Sc2Pt9Zn (space group P4/mmm) / r2SCAN meta-GGA / lightness (L*): 81 / color coordinate a*: -2 / b*: -6 / C* (CIELAB color): 7
B$_{4}$Ni$_{5}$Pr$_{2}$ (space group C2/m, #12) / r2SCAN meta-GGA / resistivity–mean free path product along the worst axis: 30.6 ×10⁻¹⁶ Ω m²
AuGaI$_{4}$ (space group I$\bar{4}$, #82) / r2SCAN+rVV10 shifted to the HSE06 gap / absorption threshold for vertical transitions at α = 1 μm⁻¹: 2.88 eV / computed absorption onset energy minus bandgap: 0.02 eV / absorption threshold for vertical transitions at α = 10 μm⁻¹: 3.23 eV / linear absorption coefficient (direct transitions, 589 nm): 0.00 per μm / ideal solar cell efficiency η (thickness L = 0.5 μm, direct absorption): 5.9 %
In$_{3}$Mg$_{2}$MnS$_{8}$ (space group C2/m, #12) / r2SCAN meta-GGA / Mn magnetic moment: 3.78 Bohr magnetons